Calculated properties

S on As's site with added H near the interface of Al2O3 on As-terminated In0.5Ga0.5As(001), d = 4.0 Å into In₀.₅Ga₀.₅As, interface 1: upper As-term. In₀.₅Ga₀.₅As(001)/Al₂O₃
functional: HSE06
remark: one site in one model; not checked against measurements
binding energy (positive if bound) relative to interstitial H 9.1 Å into the In0.5Ga0.5As (Fermi level at mid-gap of In0.5Ga0.5As): 0.31 eV
binding energy (positive if bound) relative to interstitial H 9.1 Å into the In0.5Ga0.5As (Fermi level at the CBM of In0.5Ga0.5As): 0.83 eV